Calculations on Sc₃Co₂Ge₄ (C2/m) with r2SCAN yield an EFG tensor eigenvalue Vzz for Co of 4.00 ×10²¹ V/m², a (Vxx − Vyy)/Vzz at the Co site of 0.89, a size of the Co NMR quadrupolar coupling CQ of 40.7 MHz and a highest ν_NQR(Co) of 7.96 MHz.
Calculations on Sr₂Pd₂ZnAl (Ibam) with r2SCAN yield an EFG tensor eigenvalue Vzz for Al of 0.59 ×10²¹ V/m², a (Vxx − Vyy)/Vzz at the Al site of 0.45, a size of the Al NMR quadrupolar coupling CQ of 2.11 MHz and a highest ν_NQR(Al) of 0.610 MHz.